Simulation summary

Calculations on Ge5 S6 [R-3m] with rev-vdW-DF2 yield a volume of 19.8 Å³ per atom.